Calculated properties

H loss from SiH3N(CH3)2* to give SiH2N(CH3)2* and H* on the Si-terminated (10-12) facet of TaSi2 already carrying 17.7 Ta adatoms per nm², 1.53 nm² cell by rev-vdW-DF2 (remark: this method missed its lab check on clean surfaces' barriers; an adsorbed state may be short-lived; it may split as it lands; the layer has a lower arrangement that the search missed) -> activation barrier from the adsorbed reactant 0.16 eV
sapphire (aluminium oxide), substitutional lanthanum impurity at the aluminum site neighboring a substitutional lanthanum impurity at the aluminum site, charge -1, spin 1/2, about C1 symmetry, nucleus: Al with 6 O at 1.81 to 1.99 Å, 3.86 Å from the atom with the most spin by DD-PBE0 on HSE06 geometries (remark: the isotropic part lacks core polarization) -> isotropic ²⁷Al hyperfine coupling a 50.1 MHz, axial ²⁷Al hyperfine coupling b (A∥ = a + 2b) 1.63 MHz
gaseous CoCp(vtms), name: (cyclopentadienyl)(vinyltrimethylsilane)cobalt by ωB97M-V//ωB97X-D3(BJ) (remark: the singlet is spin-contaminated, so the true gap is probably about twice this) -> electronic energy of the singlet relative to the triplet 0.58 eV
α-gallium(III) nitride, substitutional fluorine impurity at the nitrogen site neighboring a substitutional aluminum impurity at the gallium site, charge +1, spin 1/2, about Cs symmetry, nucleus: Ga with 4 N at 1.94 to 1.95 Å, 3.13 Å from the atom with the most spin, mean of 2 alike by DFT-HSE06 (remark: this charge is never the stable one; the isotropic part lacks core polarization) -> principal ⁶⁹Ga hyperfine value (smallest in size) 50.8 MHz, principal ⁶⁹Ga hyperfine value (middle in size) 51.4 MHz, principal ⁶⁹Ga hyperfine value (largest in size) 58.7 MHz
gaseous InH2(OH), name: dihydrido(hydroxo)indium by G0W0@ωB97X-D3(BJ)//ωB97X-D3(BJ) -> binding energy of occupied level 1 (counted from the highest, with levels of like energy grouped) 10.8 eV
extra Ag atom in amorphous sp²-bonded BN, charge +1, mean over cells by PBEsol on r2SCAN geometries (remark: not checked against measurements; the glass is a bond-switching model) -> barrier to migrate 10 Å from its lowest site 1.38 eV
OH-terminated α-cristobalite SiO2(101) with 4.9 single Si-OH groups per nm², band of the umbrella of CH3 bonded to C (mixed with the bend of CH bonded to two C and O; 5 modes per cell) at the reacting site after the step O-SiMe3* + [AlMe2(OiPr)]2 → O-Al2Me3(OiPr)2* + SiMe4 (earlier: SiMe3(NMe2) binds at O-H and loses NMe2 as HNMe2), 1.6 nm² cell by r2SCAN+rVV10 (remark: such values missed their lab check in r2SCAN+rVV10; the product may have lower forms) -> harmonic wavenumber (intensity-weighted mean) 1396 cm-1
a-GaZnO (Ga:Zn = 1:2), Zn atom (neighbours O at 1.95, 1.98 and 2.03 Å; H at 1.63 Å; nearest metal Zn at 3.07 Å; 1.63 Å from the defect) at an O vacancy holding one H (charge -1; as H on metal; the missing O was bonded to 1 Ga and 3 Zn; nearest metals Zn at 1.8 Å, Zn at 1.9 Å, Ga at 2.3 Å, Zn at 2.4 Å and Zn at 3.3 Å) by HSE06 on r2SCAN geometries (remark: such values missed their lab check; a learned potential made the glass; metals trap two of the electrons, and in HSE06 such forms are almost never as stable as charge +1; includes a lasting rearrangement of the glass; the sign means little, as η is near 1) -> quadrupole coupling C_Q of ⁶⁷Zn 16.1 MHz, field-gradient asymmetry η 0.90
fluorine-terminated m-HfO2(001) with a bridging F density of 7.6 nm⁻², surface Hf atom (bonded to 4 O and 2 F, and to Cl of the adsorbate; 0.9 Å below the adsorbate-free surface's top heavy atom) beside reacted HCl (split into Cl (on Hf) and H (on O)), coverage 0.95 per nm² by r2SCAN on r2SCAN+rVV10 geometries (remark: one of several forms of this termination; the surface is metastable, as it has a lower form; other products may be lower) -> Bader charge of Hf (ground state) 2.67 e, Bader charge of Hf (with the core hole, counting its charge) 2.80 e
amorphous InGaZnO_x (In/Ga/Zn molar ratio 2/3/1), O atom (bonded to 2 In and 1 Ga; 2.47 Å from the defect) at interstitial H (charge -1; as H on metal; nearest metals Zn at 1.7 Å, Ga at 2.0 Å, In at 2.2 Å, In at 2.3 Å and Zn at 2.9 Å) by DFT-r2SCAN (remark: not checked against measurements; a learned potential made the glass; usually not the lowest form at this charge; without the cell's charged background, about 0.2 eV higher per unit of positive charge; with the core hole its sign may differ) -> initial-state O 1s binding-energy shift (relative to its element's mean in the defect-free film) -0.57 eV, initial-state O 1s binding-energy shift (relative to the same atom without the defect) -0.11 eV
dissociation of adsorbed cyclo[CH2CH2CH2CH2CH2CH2CH2CH] into cyclo[CH2CH2CH2CH2CH2CH2CHCH]* and H* on Pt(111) by r2SCAN+rVV10//rev-vdW-DF2 (remark: the same calculation in rev-vdW-DF2 missed its lab check) -> activation barrier from the adsorbed reactant 0.51 eV
ordered inverse spinel zinc orthostannate (P4_122), substitutional potassium impurity at the tin site by DFT-HSE06 (remark: this charge state isn't settled) -> distance from the K atom to its nearest neighbour, O (charge 0) 2.44 Å, displacement of the K atom from the lattice site (charge 0) 1.57 Å, distance from the K atom to its nearest neighbour, O (charge -1) 2.36 Å, displacement of the K atom from the lattice site (charge -1) 0.25 Å, distance from the K atom to its nearest neighbour, O (charge -2) 2.36 Å, displacement of the K atom from the lattice site (charge -2) 0.22 Å
yttrium aluminum garnet (Y3Al5O12), substitutional barium impurity at the yttrium site by DFT-HSE06 -> distance from the Ba atom to its nearest neighbour, O (charge +1) 2.46 Å, displacement of the Ba atom from the lattice site (charge +1) 0.03 Å, distance from the Ba atom to its nearest neighbour, O (charge 0) 2.44 Å, displacement of the Ba atom from the lattice site (charge 0) 0.05 Å, distance from the Ba atom to its nearest neighbour, O (charge -1) 2.52 Å, displacement of the Ba atom from the lattice site (charge -1) 0.00 Å
OH-terminated a-InGaZnO4, reconstructed, with 5.2 Cl/nm² substituted for OH, recoil ejection of GaCl from the surface, kick along the outward normal to the group GaCl as a whole with ligands that it shared with its neighbours, which has 3 Ga-O and 1 Cl-In bonds to the surface and whose Ga lies 3.27 Å below the highest atom, 1.16 nm² cell at 0 K by DFT-r2SCAN (remark: a learned potential made the glass) -> mean length of its Ga-O bonds to the surface (before the kick) 1.86 Å, length of its Cl-In bond to the surface (before the kick) 2.65 Å, Ga-Cl bond length within the group (before the kick) 2.20 Å, total Bader charge of the group (before the kick) 1.25 e, Bader charge of the kicked Ga (before the kick) 1.82 e, mean Bader charge of the In bonded to it (before the kick) 1.85 e
SiH2CH3 adsorbed on the Si-terminated NbSi2(10-12) surface pre-covered by 16.3 F nm⁻², 1.53 nm² cell by RPBE//rev-vdW-DF2 (remark: the same calculation in rev-vdW-DF2 missed its lab check on clean surfaces; the surface itself rearranges; the layer rearranges into a higher form than its reference, and a lower one may exist; the layer has a lower arrangement that the search missed; may include a further rebuilding of the surface) -> formation energy (against CH4(g), SiH4(g) and H2(g)) 1.68 eV, change in adsorption energy from the clean surface (positive if weaker) 1.76 eV
cubic strontium titanium oxide, substitutional iridium impurity at the strontium site by r2SCAN with HSE06 band edges (remark: spin-orbit coupling matters here, and is left out; less sure for a partly filled d or f shell; the host's gap is unsure) -> transition level above valence band (+1/-1) 2.48 eV, transition level below conduction band (+1/-1) 0.85 eV
a-InZnO (In:Zn = 5:1), O atom (of a hydroxyl; neighbours Zn at 2.04 Å (which has 4 O), In at 2.20 Å (6 O), Zn at 2.25 Å (4 O); H at 0.965 Å; 0.97 Å from the defect) at interstitial H (charge +1; as a hydroxyl; nearest metals Zn at 2.6 Å, In at 2.7 Å, Zn at 2.8 Å, In at 2.9 Å and In at 3.2 Å) by r2SCAN with a full core hole (remark: such values missed their lab check; a learned potential made the glass) -> shift of the onset of the O K-edge absorption (relative to the same atom without the defect) 2.11 eV, shift of the centroid of the O K-edge absorption (relative to the same atom without the defect) 0.81 eV
amorphous InGaZnO_x (In/Ga/Zn molar ratio 2/1/3), H atom (neighbours Zn at 1.74 Å (which has 4 O), In at 1.82 Å (5 O); nearest O at 2.49 and 2.52 Å) at interstitial H (charge -1; as H on metal; nearest metals Zn at 1.7 Å, In at 1.8 Å, Zn at 2.7 Å, Zn at 2.8 Å and Zn at 3.0 Å) by HSE06 on r2SCAN geometries (remark: such values missed their lab check, which had only other elements; a learned potential made the glass; usually not the lowest form at this charge; includes a lasting rearrangement of the glass) -> quadrupole coupling C_Q of ²H 0.079 MHz, field-gradient asymmetry η 0.02
the reaction HfCp2(NH)Cl2* → HfCp2(NH)Cl* + Cl* on Hf/N-terminated HfN(100) by harmonic transition-state theory on r2SCAN+rVV10//rev-vdW-DF2 (remark: the same calculation in rev-vdW-DF2 missed its lab check on barriers; the saddle has no imaginary mode on a rigid slab) -> log10 of the forward rate constant in s⁻¹ (200 °C) 11.8, log10 of the forward rate constant in s⁻¹ (300 °C) 11.8, log10 of the forward rate constant in s⁻¹ (400 °C) 11.8, log10 of the backward rate constant in s⁻¹ (300 °C, per site at unit coverages) 3.9
rock salt ZnO with Li on 8.33% of the cation sites and Sc on 8.33% of the cation sites, stress-free, one quasi-random Zn40Li4Sc4O48 cell by r2SCAN+rVV10 -> volume per cation site 19.35 Å³
gaseous WF5(NH2), name: amidopentafluorotungsten by G0W0@ωB97X-D3(BJ)//ωB97X-D3(BJ) (remark: not checked against measurements) -> binding energy of occupied level 1 (counted from the highest, with levels of like energy grouped) 11.8 eV, binding energy of occupied level 2 (counted from the highest, with levels of like energy grouped) 14.5 eV, binding energy of occupied level 3 (counted from the highest, with levels of like energy grouped) 14.5 eV, binding energy of occupied level 4 (counted from the highest, with levels of like energy grouped) 14.9 eV, binding energy of occupied level 5 (counted from the highest, with levels of like energy grouped) 15.4 eV, binding energy of occupied level 6 (counted from the highest, with levels of like energy grouped) 16.3 eV
cubic BN (boron nitride) (F-43m), substitutional antimony impurity at the boron site, neutral by HSE06 (partly with r2SCAN force constants) + T-matrix (remark: not checked against measurements; from a small supercell, whose images affect the defect strongly) -> lowest resonant phonon-scattering frequency (sharp or broad, from the scattering phase shifts) 5.5 THz
Ta(110) (clean surface), surface Ta atom (bonded to 10 Ta, and to 2 O of the adsorbate; 0.1 Å above the adsorbate-free surface's top heavy atom) beside reacted H2O2 (split into 2 × OH (on Ta)), coverage 0.81 per nm² by r2SCAN ΔSCF on r2SCAN+rVV10 geometries (remark: other products may be lower) -> core-level Ta 4f7/2 binding energy (from the Fermi level, calibrated to one measured line) 22.37 eV, core-level Ta 4f7/2 binding-energy shift (relative to the substrate's own line) 0.81 eV, initial-state part of the Ta 4f7/2 shift (relative to the substrate's own line) 0.91 eV, final-state (screening) part of the Ta 4f7/2 shift (relative to the substrate's own line) -0.10 eV
outward hopping of atomic B at the W(110) facet, 1.8 B atoms/nm², from its most stable site 2.15 to 4.3 Å deep to that up to 2.15 Å deep by BEEF-vdW + harmonic transition-state theory on rescaled rev-vdW-DF2 geometries and vibrations (remark: not checked against measurements) -> log10 of the rate constant in s⁻¹ (200 °C) -4.7, log10 of the rate constant in s⁻¹ (300 °C) -1.5, log10 of the rate constant in s⁻¹ (400 °C) 0.6
bare hexagonal La2O3(0001), ordered monolayer of the carboxylic acid C11H5F17O2 (R-COOH → RCOO* + H*, R = 1H,1H,2H,2H-perfluorodecyl, H* on a surface anion) by rev-vdW-DF2 (remark: not checked against measurements; a small difference, which magnifies errors; at one density or more, includes a rearrangement of the surface) -> reaction energy per added molecule (on going from 2.49 to 2.99 per nm², negative if favourable) -2.0 eV, reaction energy per added molecule (on going from 2.99 to 3.74 per nm², negative if favourable) -3.3 eV
reaction 3 MoO2Br2(g) + 8 CH3OH(g) → Mo(s) + 2 MoOBr3(g) + 8 HCHO(g) + 4 H2(g) + 4 H2O(g) by RPBE//rev-vdW-DF2 (remark: this method missed its lab check, putting depositions too far uphill) -> electronic reaction energy 9.45 eV, reaction free energy with each gas at 1 bar (200 °C) 3.43 eV, reaction free energy with each gas at 1 bar (300 °C) 2.47 eV, reaction free energy with each gas at 1 bar (400 °C) 1.51 eV
rearranged OH-terminated amorphous Ta2O5 after adsorption of 1.6 HCl/nm², removal of one surface atom as H2O(g), 1.27 nm² cell by RPBE//r2SCAN+rVV10 (remark: not checked against measurements; an upper bound; one patch of a glass that a learned potential made; the starting surface has a lower form) -> removal energy (at the easiest site found, with any ligands taken from the surface) 0.39 eV
slab model of the orthorhombic Pca21 ZrO2 (101) surface (free-standing, 8 cation layers), polar axis c, with 1 × (O added as a peroxide) on each face per 37 Å² cell by LDA on r2SCAN+rVV10 geometries (remark: not checked against measurements; includes the effect of the field from its faces' net charge; the bare film is only metastable; it may have no barrier to the lower form; only metastable) -> energy change from the bare film (per O added as a peroxide, taking up O2, negative if favorable) -0.216 eV
gaseous ZrCpCl, name: chloro(cyclopentadienyl)zirconium by G0W0@ωB97X-D3(BJ)//ωB97X-D3(BJ) (remark: not checked against measurements) -> binding energy of occupied level 7 (counted from the highest, with levels of like energy grouped) 13.9 eV, binding energy of occupied level 8 (counted from the highest, with levels of like energy grouped) 14.2 eV, binding energy of occupied level 9 (counted from the highest, with levels of like energy grouped) 18.1 eV, binding energy of occupied level 10 (counted from the highest, with levels of like energy grouped) 18.5 eV, binding energy of occupied level 11 (counted from the highest, with levels of like energy grouped) 23.0 eV, binding energy of occupied level 12 (counted from the highest, with levels of like energy grouped) 23.3 eV
hexagonal ZrB2 (zirconium diboride) (P6/mmm), Rh_i migration by PBEsol on r2SCAN geometries (remark: not checked against measurements; may not be converged with the cell's size) -> solution energy at the highest saddle (against bulk Rh) 10.41 eV
shorted metal-ferroelectric-metal structure of Pca2_1 ZrO2(111) with Ru(0001) as top and bottom electrodes, 6 cation planes thick, hcp Ru strained to fit the film, abrupt single-domain model, polarization counted from cubic fluorite, with 1/2 H added for each outermost cation at its top interface, polarized away from the top interface by RPBE on r2SCAN+rVV10 geometries (remark: not checked against measurements) -> shift of the top interface's electron barrier from the stoichiometric interface's 0.08 eV
2H-aluminum nitride, substitutional zirconium impurity at the aluminum site neighboring a substitutional boron impurity at the aluminum site, charge 0, spin 1/2, about C1 symmetry, nucleus: Al with 4 N at 1.87 to 1.91 Å, 3.03 Å from the atom with the most spin by DD-PBE0 on HSE06 geometries (remark: the isotropic part lacks core polarization) -> isotropic ²⁷Al hyperfine coupling a 38.6 MHz, axial ²⁷Al hyperfine coupling b (A∥ = a + 2b) 0.41 MHz